First-principles data

Q: What does PBEsol ΔSCF on r2SCAN+rVV10 geometries give for a surface Pt atom (bonded to 9 Pt, and to C of the adsorbate; 0.1 Å above the adsorbate-free surface's top heavy atom; one of 2 alike) beside the adsorbed product of the step CoCp(CO)2 → Co(C5H5)(CO)* + CO* on clean Pt(111) (coverage 0.94 per nm²) (remark: its lab check passed, but had no case like this; not fully relaxed in its magnetic state; the product may have lower forms)?
A: The EB(Pt 4f7/2) (EF = 0, calibrated to one experimental line) is 71.46 eV and the Pt 4f7/2 core-level shift with respect to the substrate line is 0.40 eV.